Relaxed structures from a DFT study of interstitial Ca at the Frank partial of interstitial type in Si (Fd-3m)

They can include metastable forms and reference structures, such as a clean host or a free molecule. Learned potentials proposed many of the starting structures, and made any amorphous part.

The defect in the dipole's cell (CaSi624, charge +1, net moment 1 μB), relaxed in r2SCAN:
625
Lattice="20.0514 -20.3168 -0.0005 20.2121 20.3168 -0.0013 0 0 15.3992" pbc="T T T"
Si 25.359 -12.409 0.023
Si 18.645 -9.773 0.018
Si 20.891 -9.038 0.041
Si 14.15 -6.738 0.037
Si 30.031 4.541 0.028
Si 18.807 9.014 0.032
Si 21.053 9.769 0.003
Si 14.341 12.386 0.027
Si 25.374 -10.069 0.064
Si 27.661 -9.548 0.11
Si 27.655 -7.17 0.132
Si 20.904 -6.694 0.084
Si 29.922 -6.599 0.145
Si 23.179 -6.03 0.108
Si 16.382 -5.888 0.066
Si 16.386 -3.513 0.12
Si 11.802 -2.8 0.117
Si 18.661 -2.744 0.136
Si 21.05 2.741 0.144
Si 16.462 3.597 0.144
Si 23.35 5.919 0.052
Si 16.507 5.972 0.099
Si 9.783 6.548 0.135
Si 18.787 6.662 0.073
Si 12.05 7.126 0.122
Si 12.046 9.505 0.108
Si 14.329 10.042 0.061
Si 29.934 -4.212 0.207
Si 23.201 -3.669 0.152
Si 25.483 -3.015 0.186
Si 18.703 -0.372 0.199
Si 20.974 0.364 0.212
Si 14.173 2.889 0.171
Si 23.341 3.517 0.151
Si 9.76 4.154 0.178
Si 14.176 0.47 0.283
Si 25.39 -0.647 0.356
Si 11.914 -0.292 0.426
Si 27.61 4.219 0.506
Si 27.549 0.113 0.837
Si 8.293 -1.329 1.469
Si 31.314 1.345 1.486
Si 6.005 -1.131 1.592
Si 33.617 1.151 1.622
Si 33.715 -1.113 1.69
Si 5.945 1.129 1.651
Si 3.833 1.953 1.738
Si 37.798 1.975 1.747
Si 26.878 6.239 1.662
Si 22.078 18.351 1.729
Si 19.733 -19.151 1.757
Si 17.556 -16 1.846
Si 6.383 -4.749 1.833
Si 8.503 -3.622 1.835
Si 35.828 -1.948 1.75
Si 26.925 2.384 1.838
Si 28.938 7.4 1.844
Si 22.125 16.011 1.827
Si 19.93 19.155 1.753
Si 24.115 -16.067 1.872
Si 19.751 -15.211 1.86
Si 26.444 -13.263 1.948
Si 13.094 -13.19 1.867
Si 19.753 -12.882 1.9
Si 15.276 -12.227 1.89
Si 21.988 -12.16 1.922
Si 15.277 -9.87 1.924
Si 10.853 -9.499 1.879
Si 17.503 -9.03 1.948
Si 10.873 -7.14 1.879
Si 33.329 -4.753 1.919
Si 35.618 -4.252 1.875
Si 31.176 3.675 1.853
Si 6.361 4.731 1.901
Si 33.307 4.796 1.853
Si 22.206 9.03 1.929
Si 28.93 9.733 1.87
Si 24.422 9.918 1.902
Si 17.709 12.147 1.917
Si 24.431 12.271 1.876
Si 19.941 12.879 1.888
Si 26.614 13.245 1.853
Si 19.933 15.211 1.851
Si 28.745 -10.462 2.039
Si 22.006 -9.828 1.965
Si 24.283 -9.212 1.993
Si 24.298 -6.854 2.033
Si 17.509 -6.672 1.991
Si 12.994 -6.003 1.968
Si 19.767 -5.916 2.014
Si 12.972 -3.577 2.034
Si 24.501 2.544 2.015
Si 19.933 5.884 1.999
Si 22.197 6.664 1.969
Si 15.398 6.817 2.021
Si 8.699 7.479 2.046
Si 15.418 9.18 1.987
Si 17.692 9.811 1.955
Si 10.962 10.417 2.039
Si 13.254 13.238 1.956
Si 31.006 -7.525 2.057
Si 26.581 -6.254 2.066
Si 26.608 -3.858 2.114
Si 19.785 -3.56 2.06
Si 22.063 -2.861 2.084
Si 15.233 -2.733 2.053
Si 17.569 0.416 2.134
Si 17.605 2.791 2.073
Si 10.796 3.151 2.138
Si 19.896 3.519 2.057
Si 13.077 3.791 2.086
Si 13.118 6.196 2.05
Si 28.901 -3.273 2.199
Si 22.031 -0.5 2.158
Si 15.304 -0.341 2.182
Si 24.272 0.193 2.231
Si 10.876 0.717 2.426
Si 28.794 -0.906 2.611
Si 8.821 -0.064 3.333
Si 30.827 0.06 3.366
Si 5.026 -1.918 3.539
Si 32.514 -1.598 3.606
Si 2.87 -1.156 3.644
Si 7.146 1.597 3.571
Si 34.614 1.937 3.566
Si 20.745 -18.347 3.685
Si 5.176 -4.205 3.748
Si 36.829 -1.147 3.673
Si 2.833 1.155 3.663
Si 36.775 1.166 3.654
Si 25.662 6.675 3.735
Si 18.917 18.351 3.681
Si 20.825 -16.007 3.781
Si 23.043 -15.272 3.801
Si 16.46 -15.231 3.775
Si 23.078 -12.961 3.845
Si 16.434 -12.909 3.811
Si 18.647 -12.108 3.829
Si 11.963 -10.215 3.807
Si 9.71 -6.52 3.796
Si 9.726 -4.134 3.785
Si 32.24 -3.892 3.838
Si 7.446 3.878 3.823
Si 29.924 4.149 3.785
Si 34.501 4.231 3.77
Si 23.395 5.852 3.846
Si 29.985 6.566 3.765
Si 32.122 7.734 3.784
Si 25.629 9.12 3.767
Si 27.748 10.279 3.798
Si 21.055 12.107 3.815
Si 27.784 12.641 3.785
Si 23.26 12.932 3.793
Si 16.616 12.951 3.84
Si 16.639 15.266 3.801
Si 23.221 15.252 3.759
Si 18.853 16.008 3.771
Si 25.359 -12.41 3.875
Si 25.373 -10.071 3.916
Si 18.649 -9.769 3.87
Si 14.123 -9.158 3.851
Si 20.898 -9.029 3.894
Si 14.135 -6.766 3.891
Si 20.916 -6.681 3.936
Si 16.369 -5.905 3.92
Si 23.383 3.462 3.928
Si 16.508 5.971 3.948
Si 18.789 6.66 3.919
Si 18.809 9.012 3.881
Si 21.056 9.764 3.851
Si 14.328 10.042 3.912
Si 14.34 12.385 3.88
Si 27.66 -9.551 3.963
Si 27.656 -7.174 3.988
Si 29.927 -6.616 4.012
Si 23.196 -6.005 3.963
Si 23.229 -3.634 4.008
Si 16.376 -3.526 3.974
Si 25.52 -2.945 4.049
Si 11.8 -2.804 3.97
Si 18.652 -2.755 3.989
Si 27.947 2.604 3.992
Si 21.072 2.718 3.965
Si 14.172 2.887 4.02
Si 16.46 3.596 3.993
Si 9.76 4.154 4.029
Si 9.783 6.548 3.985
Si 12.049 7.126 3.973
Si 12.046 9.505 3.96
Si 29.942 -4.236 4.085
Si 18.687 -0.382 4.06
Si 20.956 0.347 4.07
Si 14.175 0.469 4.134
Si 25.5 -0.534 4.176
Si 11.913 -0.294 4.277
Si 27.794 0.152 4.444
Si 8.292 -1.331 5.319
Si 6.004 -1.13 5.441
Si 31.351 1.34 5.355
Si 33.724 -1.121 5.527
Si 5.944 1.13 5.501
Si 33.643 1.142 5.475
Si 19.724 -19.149 5.603
Si 35.833 -1.953 5.599
Si 3.832 1.954 5.589
Si 37.787 1.976 5.589
Si 22.073 18.356 5.577
Si 19.924 19.158 5.602
Si 24.115 -16.066 5.723
Si 17.55 -16 5.695
Si 19.747 -15.211 5.71
Si 13.078 -13.202 5.707
Si 15.263 -12.23 5.734
Si 10.813 -9.563 5.728
Si 10.858 -7.184 5.728
Si 6.38 -4.754 5.682
Si 35.62 -4.255 5.726
Si 8.5 -3.624 5.685
Si 31.165 3.648 5.691
Si 33.286 4.786 5.695
Si 26.753 5.99 5.733
Si 28.847 7.21 5.706
Si 28.895 9.596 5.714
Si 24.456 9.847 5.703
Si 24.446 12.222 5.695
Si 19.939 12.879 5.734
Si 26.611 13.239 5.7
Si 19.931 15.212 5.698
Si 22.12 16.018 5.672
Si 26.446 -13.264 5.798
Si 19.754 -12.881 5.75
Si 21.989 -12.158 5.773
Si 15.276 -9.873 5.772
Si 22.011 -9.825 5.816
Si 24.287 -9.206 5.844
Si 17.504 -9.025 5.797
Si 17.518 -6.664 5.84
Si 12.979 -6.027 5.817
Si 33.328 -4.745 5.764
Si 6.361 4.731 5.752
Si 19.951 5.875 5.831
Si 22.23 6.635 5.782
Si 22.222 9.003 5.759
Si 15.418 9.178 5.836
Si 17.692 9.81 5.802
Si 17.708 12.147 5.765
Si 13.254 13.244 5.805
Si 28.747 -10.462 5.891
Si 31.009 -7.531 5.918
Si 24.306 -6.846 5.885
Si 26.588 -6.239 5.917
Si 19.78 -5.897 5.864
Si 12.965 -3.592 5.885
Si 19.806 -3.535 5.909
Si 22.094 -2.813 5.934
Si 15.226 -2.74 5.904
Si 24.476 2.703 5.901
Si 17.613 2.788 5.915
Si 19.912 3.511 5.886
Si 26.737 3.539 5.851
Si 13.078 3.789 5.935
Si 13.118 6.192 5.898
Si 15.398 6.815 5.869
Si 8.7 7.478 5.897
Si 10.964 10.413 5.894
Si 26.619 -3.837 5.966
Si 28.902 -3.222 6.049
Si 22.112 -0.438 5.996
Si 15.297 -0.346 6.035
Si 17.561 0.412 5.988
Si 10.797 3.15 5.987
Si 24.38 0.309 6.06
Si 10.877 0.716 6.276
Si 28.82 -0.809 6.412
Si 8.821 -0.063 7.18
Si 30.861 0.063 7.23
Si 5.023 -1.915 7.386
Si 7.145 1.597 7.42
Si 34.629 1.936 7.418
Si 20.737 -18.347 7.533
Si 32.535 -1.598 7.454
Si 2.867 -1.153 7.491
Si 36.828 -1.148 7.523
Si 2.826 1.157 7.512
Si 36.785 1.166 7.507
Si 18.915 18.35 7.532
Si 20.822 -16.006 7.63
Si 16.451 -15.231 7.623
Si 9.707 -6.529 7.64
Si 5.172 -4.202 7.591
Si 9.725 -4.14 7.63
Si 29.953 4.167 7.647
Si 34.49 4.229 7.613
Si 29.992 6.562 7.63
Si 32.124 7.729 7.633
Si 27.746 10.257 7.636
Si 27.786 12.624 7.624
Si 23.265 12.918 7.61
Si 23.222 15.242 7.588
Si 18.854 16.006 7.62
Si 23.042 -15.272 7.651
Si 23.081 -12.96 7.693
Si 16.429 -12.909 7.655
Si 25.361 -12.408 7.724
Si 18.644 -12.106 7.676
Si 11.959 -10.223 7.655
Si 18.651 -9.766 7.718
Si 14.12 -9.161 7.697
Si 20.9 -9.022 7.743
Si 14.136 -6.77 7.738
Si 32.244 -3.888 7.69
Si 7.447 3.877 7.672
Si 23.346 5.894 7.736
Si 25.579 6.768 7.652
Si 18.812 9.008 7.722
Si 25.595 9.171 7.651
Si 21.062 9.754 7.683
Si 21.057 12.099 7.653
Si 14.341 12.387 7.728
Si 16.617 12.948 7.69
Si 16.641 15.263 7.651
Si 25.377 -10.067 7.766
Si 27.663 -9.544 7.813
Si 27.659 -7.164 7.837
Si 20.922 -6.672 7.785
Si 23.202 -5.99 7.811
Si 16.37 -5.903 7.768
Si 16.381 -3.524 7.821
Si 11.798 -2.808 7.818
Si 18.659 -2.748 7.837
Si 21.045 2.735 7.829
Si 27.898 2.8 7.842
Si 23.325 3.513 7.811
Si 16.467 3.595 7.838
Si 16.513 5.969 7.791
Si 9.785 6.546 7.835
Si 18.797 6.656 7.755
Si 12.052 7.12 7.822
Si 12.05 9.496 7.809
Si 14.329 10.042 7.76
Si 29.926 -6.595 7.86
Si 29.94 -4.202 7.933
Si 23.24 -3.615 7.857
Si 25.527 -2.914 7.895
Si 18.706 -0.377 7.902
Si 20.982 0.363 7.909
Si 14.176 2.887 7.868
Si 9.761 4.153 7.878
Si 25.513 -0.492 8.019
Si 14.172 0.468 7.985
Si 11.911 -0.296 8.127
Si 27.769 0.274 8.218
Si 8.292 -1.329 9.164
Si 31.371 1.347 9.213
Si 6.004 -1.13 9.289
Si 5.942 1.13 9.349
Si 33.658 1.143 9.327
Si 33.727 -1.12 9.384
Si 3.829 1.952 9.438
Si 37.788 1.976 9.444
Si 22.076 18.35 9.422
Si 19.726 -19.151 9.456
Si 17.546 -15.999 9.542
Si 6.379 -4.748 9.522
Si 8.499 -3.622 9.528
Si 35.835 -1.954 9.452
Si 24.425 12.273 9.541
Si 26.609 13.246 9.535
Si 19.934 15.207 9.544
Si 22.124 16.009 9.51
Si 19.927 19.156 9.451
Si 24.115 -16.068 9.571
Si 19.745 -15.21 9.559
Si 26.446 -13.265 9.647
Si 13.084 -13.199 9.555
Si 19.758 -12.879 9.594
Si 15.269 -12.228 9.582
Si 21.993 -12.155 9.619
Si 15.278 -9.87 9.618
Si 10.815 -9.556 9.575
Si 17.507 -9.021 9.644
Si 10.858 -7.179 9.574
Si 33.329 -4.745 9.614
Si 35.623 -4.257 9.575
Si 31.175 3.65 9.553
Si 6.361 4.73 9.6
Si 33.292 4.79 9.552
Si 26.723 6.075 9.607
Si 28.847 7.234 9.558
Si 22.201 9.03 9.618
Si 28.894 9.615 9.564
Si 17.696 9.807 9.648
Si 24.414 9.922 9.552
Si 17.711 12.144 9.613
Si 19.944 12.874 9.579
Si 28.748 -10.464 9.738
Si 22.014 -9.82 9.663
Si 24.29 -9.199 9.691
Si 24.31 -6.836 9.732
Si 17.521 -6.66 9.688
Si 12.981 -6.024 9.664
Si 19.783 -5.891 9.712
Si 12.967 -3.589 9.732
Si 19.895 3.522 9.749
Si 26.703 3.634 9.746
Si 19.925 5.886 9.691
Si 13.122 6.193 9.748
Si 22.184 6.665 9.653
Si 15.403 6.814 9.716
Si 8.7 7.477 9.745
Si 15.421 9.177 9.683
Si 10.966 10.409 9.736
Si 13.255 13.243 9.654
Si 31.011 -7.536 9.755
Si 26.592 -6.225 9.764
Si 26.621 -3.816 9.811
Si 19.811 -3.528 9.758
Si 22.099 -2.802 9.783
Si 15.229 -2.738 9.751
Si 22.119 -0.425 9.845
Si 17.572 0.415 9.833
Si 24.463 2.734 9.76
Si 17.606 2.791 9.77
Si 10.798 3.15 9.836
Si 13.08 3.79 9.784
Si 28.897 -3.174 9.889
Si 15.305 -0.344 9.881
Si 24.384 0.336 9.909
Si 10.875 0.717 10.124
Si 28.795 -0.719 10.242
Si 8.819 -0.063 11.028
Si 30.854 0.079 11.082
Si 5.026 -1.916 11.235
Si 32.522 -1.596 11.304
Si 2.867 -1.16 11.341
Si 7.143 1.597 11.269
Si 34.626 1.94 11.275
Si 20.742 -18.348 11.384
Si 5.175 -4.204 11.439
Si 36.835 -1.148 11.372
Si 2.829 1.151 11.362
Si 36.784 1.166 11.363
Si 23.217 15.26 11.442
Si 18.922 18.348 11.382
Si 20.824 -16.007 11.477
Si 23.043 -15.272 11.498
Si 16.457 -15.228 11.476
Si 23.079 -12.961 11.542
Si 16.445 -12.906 11.497
Si 18.655 -12.103 11.522
Si 11.967 -10.203 11.502
Si 14.129 -9.15 11.544
Si 7.571 -7.659 11.466
Si 9.71 -6.512 11.484
Si 9.725 -4.128 11.476
Si 32.24 -3.89 11.537
Si 7.447 3.877 11.521
Si 29.964 4.218 11.505
Si 34.494 4.234 11.468
Si 30.003 6.61 11.484
Si 25.523 6.897 11.46
Si 32.141 7.752 11.48
Si 25.564 9.267 11.482
Si 21.051 9.767 11.545
Si 27.739 10.303 11.472
Si 21.052 12.11 11.509
Si 16.62 12.947 11.539
Si 23.253 12.944 11.466
Si 16.644 15.262 11.5
Si 18.859 16.004 11.469
Si 25.36 -12.409 11.572
Si 25.376 -10.069 11.612
Si 18.655 -9.763 11.564
Si 20.903 -9.02 11.59
Si 14.14 -6.761 11.586
Si 20.923 -6.67 11.633
Si 16.374 -5.897 11.615
Si 23.331 5.924 11.588
Si 16.507 5.972 11.647
Si 18.786 6.662 11.618
Si 18.805 9.014 11.578
Si 14.332 10.04 11.608
Si 14.344 12.383 11.574
Si 27.663 -9.548 11.657
Si 27.659 -7.171 11.678
Si 29.926 -6.603 11.686
Si 23.203 -5.99 11.659
Si 23.237 -3.613 11.706
Si 16.383 -3.518 11.669
Si 25.524 -2.916 11.746
Si 11.8 -2.802 11.664
Si 18.661 -2.743 11.685
Si 21.046 2.745 11.686
Si 14.174 2.888 11.72
Si 23.325 3.536 11.674
Si 16.462 3.597 11.692
Si 9.761 4.154 11.727
Si 9.785 6.547 11.684
Si 12.052 7.124 11.671
Si 12.049 9.502 11.658
Si 29.935 -4.215 11.752
Si 18.711 -0.371 11.752
Si 20.988 0.371 11.762
Si 14.175 0.47 11.831
Si 27.852 2.945 11.754
Si 25.482 -0.491 11.88
Si 11.913 -0.293 11.974
Si 27.725 0.263 12.104
Si 8.292 -1.327 13.015
Si 6.004 -1.131 13.14
Si 31.385 1.347 13.077
Si 33.725 -1.118 13.226
Si 5.944 1.129 13.2
Si 33.673 1.151 13.199
Si 19.731 -19.152 13.306
Si 35.837 -1.952 13.298
Si 3.831 1.951 13.287
Si 37.795 1.975 13.295
Si 22.079 18.35 13.278
Si 19.93 19.154 13.303
Si 24.114 -16.068 13.42
Si 17.555 -16 13.391
Si 19.751 -15.211 13.407
Si 13.118 -13.171 13.392
Si 19.754 -12.881 13.447
Si 15.298 -12.217 13.424
Si 10.828 -9.522 13.42
Si 10.861 -7.154 13.42
Si 6.381 -4.741 13.375
Si 35.622 -4.255 13.423
Si 8.502 -3.618 13.38
Si 31.179 3.722 13.426
Si 6.361 4.731 13.45
Si 33.321 4.815 13.419
Si 26.666 6.294 13.392
Si 28.856 7.325 13.391
Si 28.893 9.685 13.401
Si 24.401 9.959 13.407
Si 24.418 12.301 13.395
Si 19.942 12.879 13.436
Si 26.611 13.256 13.389
Si 19.934 15.211 13.399
Si 22.126 16.009 13.373
Si 26.445 -13.264 13.496
Si 21.989 -12.159 13.47
Si 15.288 -9.859 13.465
Si 22.009 -9.827 13.512
Si 24.286 -9.209 13.538
Si 17.515 -9.016 13.492
Si 17.524 -6.655 13.536
Si 12.987 -6.011 13.512
Si 33.331 -4.754 13.456
Si 19.928 5.888 13.548
Si 22.19 6.669 13.52
Si 22.199 9.037 13.476
Si 15.419 9.179 13.536
Si 17.693 9.811 13.504
Si 17.71 12.147 13.467
Si 13.256 13.237 13.5
Si 28.746 -10.461 13.587
Si 31.006 -7.523 13.6
Si 24.303 -6.85 13.578
Si 26.588 -6.246 13.605
Si 19.785 -5.889 13.56
Si 12.969 -3.581 13.58
Si 19.812 -3.524 13.606
Si 22.1 -2.8 13.633
Si 15.23 -2.734 13.6
Si 17.606 2.793 13.622
Si 24.471 2.771 13.63
Si 19.898 3.523 13.608
Si 13.078 3.791 13.635
Si 26.617 3.931 13.648
Si 13.119 6.194 13.6
Si 15.399 6.816 13.57
Si 8.7 7.479 13.594
Si 10.963 10.418 13.586
Si 26.616 -3.848 13.651
Si 28.899 -3.222 13.71
Si 22.125 -0.414 13.701
Si 15.303 -0.341 13.729
Si 17.569 0.417 13.68
Si 10.797 3.151 13.687
Si 24.398 0.34 13.788
Si 10.876 0.717 13.975
Si 28.677 -0.836 14.236
Ca 28.836 2.042 14.476
Si 8.821 -0.063 14.88
Si 30.847 -0.025 14.923
Si 5.027 -1.919 15.088
Si 7.145 1.597 15.119
Si 34.64 1.943 15.141
Si 20.745 -18.348 15.234
Si 32.554 -1.637 15.151
Si 2.871 -1.158 15.194
Si 36.831 -1.15 15.224
Si 2.832 1.153 15.213
Si 36.795 1.164 15.214
Si 18.919 18.349 15.233
Si 20.825 -16.007 15.328
Si 23.044 -15.272 15.349
Si 16.47 -15.228 15.324
Si 12.001 -10.132 15.349
Si 7.574 -7.648 15.323
Si 9.714 -6.507 15.339
Si 5.178 -4.206 15.296
Si 9.727 -4.124 15.329
Si 34.514 4.235 15.328
Si 30.106 6.847 15.305
Si 25.512 6.975 15.315
Si 32.24 7.851 15.321
Si 25.554 9.322 15.341
Si 27.748 10.317 15.336
Si 23.262 12.931 15.34
Si 23.222 15.251 15.306
Si 18.856 16.006 15.321
Si 23.078 -12.961 15.393
Si 16.434 -12.907 15.358
Si 18.646 -12.11 15.376
Si 14.157 -9.118 15.394
Si 32.244 -3.919 15.386
Si 7.446 3.878 15.371
Si 21.055 12.111 15.365
Si 16.617 12.951 15.39
Si 16.641 15.266 15.352
